First-principles data

* LiBa2CaLaSi2N6 in Cc: r²SCANh calculated least direct gap 3.12 eV, calculated band gap with spin-orbit coupling 3.06 eV, density 5.12 g/cm³, energy above competing phases 56 meV/atom
* SrV2F12 in C2/c: r²SCAN+U+rVV10 formation energy -3.11 eV per atom
* actinium oxide (Ac$_{2}$O$_{3}$) in P$\bar{3}$m1, no. 164, no spin: DFT-r2SCAN calculated band gap 4.08 eV
* monoclinic lanthanum dititanate: r²SCAN+U net magnetic moment 0.00 μB per atom
* GdPb$_{14}$NaTe$_{24}$ in P1, no. 1: r²SCANh density 7.32 g/cm³, energy above competing phases 88 meV/atom
* sodium antimonite (NaSbO$_{2}$) in C2/c, no. 15: DFT-HSE06 calculated least direct gap 2.33 eV, calculated band gap with spin-orbit coupling 2.29 eV
* WB$_{6}$O$_{12}$ in R$\bar{3}$, no. 148, compare: mixture: PBEsol against the same mixture relaxed again energy in PBEsol above the mixture of its competing phases 44 meV per atom
* In$_{2}$GeS$_{2}$ in P$\bar{3}$m1, no. 164: DFT-HSE06 calculated least direct gap 1.02 eV, calculated band gap with spin-orbit coupling 0.91 eV
* W$_{2}$Y$_{2}$LaN$_{7}$ in Cmc2$_{1}$, no. 36: TASK calculated excess of the least direct gap over the band gap in TASK 0.23 eV
* Hf$_{3}$Sc$_{5}$ (0001) surface in P$\bar{6}$m2, no. 187: PET-MAD, on structures that it relaxed and DFT didn't (remark: on the Sc side of (0001), with the saddle 0.01 eV below the gas) barrier to splitting gaseous CH4 by a learned potential, which relaxed the structures 0.00 eV
* Cs$_{2}$H in P4$_{2}$/mnm, no. 136: DFT-r2SCAN shear modulus 3 GPa, Young's modulus 7 GPa
* V$_{2}$PuO$_{7}$ in Pa$\bar{3}$, no. 205: DFT-r2SCAN (remark: the magnetic order is undecided) largest atomic moment 3.49 μB, magnetisation 0.24 T, lead of parallel spins over the best other order 0.0 meV per magnetic atom